DFT results

formula; space group; theory; result
C10H8ClN3O4; P-1; r²SCAN + spin-orbit coupling; "valence spin splitting 0.00 meV; valence spin splitting coefficient α 0.00 eV Å; conduction spin splitting 0.00 meV; conduction spin splitting coefficient α 0.00 eV Å"
Li2Ca3Br8; Cmce; r²SCAN + spin-orbit coupling; "valence spin splitting 0.00 meV; valence spin splitting coefficient α 0.00 eV Å; conduction spin splitting 0.00 meV; conduction spin splitting coefficient α 0.00 eV Å"
Na2Li2P2S6; C2/m; r²SCAN + spin-orbit coupling; "valence spin splitting 0.00 meV; valence spin splitting coefficient α 0.00 eV Å; conduction spin splitting 0.00 meV; conduction spin splitting coefficient α 0.00 eV Å"
WSeS; P-3m1; r²SCAN + spin-orbit coupling; "valence spin splitting 0.00 meV; valence spin splitting coefficient α 0.00 eV Å; conduction spin splitting 0.00 meV; conduction spin splitting coefficient α 0.00 eV Å"
K2NaYBr6; P21/c; r²SCAN + spin-orbit coupling; "valence spin splitting 0.00 meV; valence spin splitting coefficient α 0.00 eV Å; conduction spin splitting 0.00 meV; conduction spin splitting coefficient α 0.00 eV Å"
NpRbCs₂O₅; Immm; r²SCAN + spin-orbit coupling; "valence spin splitting 0.00 meV; valence spin splitting coefficient α 0.00 eV Å; conduction spin splitting 0.00 meV; conduction spin splitting coefficient α 0.00 eV Å"
PbRa₂F₆; Immm; r²SCAN + spin-orbit coupling; "valence spin splitting 0.00 meV; valence spin splitting coefficient α 0.00 eV Å; conduction spin splitting 0.00 meV; conduction spin splitting coefficient α 0.00 eV Å"
C₁₇H₁₂N₂O; P1̄; r²SCAN + spin-orbit coupling; "valence spin splitting 0.00 meV; valence spin splitting coefficient α 0.00 eV Å; conduction spin splitting 0.00 meV; conduction spin splitting coefficient α 0.00 eV Å"
Tl₂NaKCl₈; I4̄; r²SCAN + spin-orbit coupling; "valence spin splitting 0.00 meV; conduction spin splitting 0.00 meV"
CdAg₂Na₂Cl₆; C2/m; r²SCAN + spin-orbit coupling; "valence spin splitting 0.00 meV; valence spin splitting coefficient α 0.00 eV Å; conduction spin splitting 0.00 meV; conduction spin splitting coefficient α 0.00 eV Å"
AgNaRbCl₃; P2₁/m; r²SCAN + spin-orbit coupling; "valence spin splitting 0.00 meV; valence spin splitting coefficient α 0.00 eV Å; conduction spin splitting 0.00 meV; conduction spin splitting coefficient α 0.00 eV Å"
HfBaS₃; R3̄; r²SCAN + spin-orbit coupling; "valence spin splitting 0.00 meV; valence spin splitting coefficient α 0.00 eV Å; conduction spin splitting 0.00 meV; conduction spin splitting coefficient α 0.00 eV Å"
Sr2YBiO6; R-3; r²SCAN + spin-orbit coupling; "valence spin splitting 0.00 meV; valence spin splitting coefficient α 0.00 eV Å; conduction spin splitting 0.00 meV; conduction spin splitting coefficient α 0.00 eV Å"
La₂S₃O₁₂; R3̄c; r²SCAN + spin-orbit coupling; "valence spin splitting 0.00 meV; valence spin splitting coefficient α 0.00 eV Å; conduction spin splitting 0.00 meV; conduction spin splitting coefficient α 0.00 eV Å"
BiMoO4Br; C2/m; r²SCAN + spin-orbit coupling; "valence spin splitting 0.00 meV; valence spin splitting coefficient α 0.00 eV Å; conduction spin splitting 0.00 meV; conduction spin splitting coefficient α 0.00 eV Å"
Tl2ZnGeTe4; I-42m; r²SCAN + spin-orbit coupling; "valence spin splitting 0.00 meV; conduction spin splitting 4 meV"
Y2Be2SiO7; P-421m; r²SCAN + spin-orbit coupling; "valence spin splitting 0.00 meV; conduction spin splitting 0.00 meV"
Sr4Rh2TiO9; P321; r²SCAN + spin-orbit coupling; "valence spin splitting 0.00 meV; conduction spin splitting 0.00 meV"
C16H13Cl2N3S; C2/c; r²SCAN + spin-orbit coupling; "valence spin splitting 0.00 meV; valence spin splitting coefficient α 0.00 eV Å; conduction spin splitting 0.00 meV; conduction spin splitting coefficient α 0.00 eV Å"
TlScS₂O₈; C2/m; r²SCAN + spin-orbit coupling; "valence spin splitting 0.00 meV; valence spin splitting coefficient α 0.00 eV Å; conduction spin splitting 0.00 meV; conduction spin splitting coefficient α 0.00 eV Å"
C₁₆H₂₀N₁₀O₈Zn; P1̄; r²SCAN + spin-orbit coupling; "valence spin splitting 0.00 meV; valence spin splitting coefficient α 0.00 eV Å; conduction spin splitting 0.00 meV; conduction spin splitting coefficient α 0.00 eV Å"
Tl₃At₂Br; Immm; r²SCAN + spin-orbit coupling; "valence spin splitting 0.00 meV; valence spin splitting coefficient α 0.00 eV Å; conduction spin splitting 0.00 meV; conduction spin splitting coefficient α 0.00 eV Å"
In₁₀Pb₆S₂₁; C2/m; r²SCAN + spin-orbit coupling; "valence spin splitting 0.00 meV; valence spin splitting coefficient α 0.00 eV Å; conduction spin splitting 0.00 meV; conduction spin splitting coefficient α 0.00 eV Å"
InNaRb₂H₆; Fm3̄m; r²SCAN + spin-orbit coupling; "valence spin splitting 0.00 meV; valence spin splitting coefficient α 0.00 eV Å; conduction spin splitting 0.00 meV; conduction spin splitting coefficient α 0.00 eV Å"
Ga₄Ca₃O₉; Cmm2; r²SCAN + spin-orbit coupling; "valence spin splitting 0.00 meV; conduction spin splitting 0.00 meV"
HfRa₂S₄; I4/mmm; r²SCAN + spin-orbit coupling; "valence spin splitting 0.00 meV; valence spin splitting coefficient α 0.00 eV Å; conduction spin splitting 0.00 meV; conduction spin splitting coefficient α 0.00 eV Å"
AlK₂CsAs₂; Ibam; r²SCAN + spin-orbit coupling; "valence spin splitting 0.00 meV; valence spin splitting coefficient α 0.00 eV Å; conduction spin splitting 0.00 meV; conduction spin splitting coefficient α 0.00 eV Å"
AlSbO4; Pnc2; r²SCAN + spin-orbit coupling; "valence spin splitting 3 meV; conduction spin splitting 0.00 meV"
Sc₂GeO₅; C2/c; r²SCAN + spin-orbit coupling; "valence spin splitting 0.00 meV; valence spin splitting coefficient α 0.00 eV Å; conduction spin splitting 0.00 meV; conduction spin splitting coefficient α 0.00 eV Å"
InSbO3; R3m; r²SCAN + spin-orbit coupling; "valence spin splitting 10 meV; conduction spin splitting 0.00 meV; conduction spin splitting coefficient α 0.10 eV Å"
SnSr₂O₄; Cmce; r²SCAN + spin-orbit coupling; "valence spin splitting 0.00 meV; valence spin splitting coefficient α 0.00 eV Å; conduction spin splitting 0.00 meV; conduction spin splitting coefficient α 0.00 eV Å"
CaKBr₃; Pnma; r²SCAN + spin-orbit coupling; "valence spin splitting 0.00 meV; valence spin splitting coefficient α 0.00 eV Å; conduction spin splitting 0.00 meV; conduction spin splitting coefficient α 0.00 eV Å"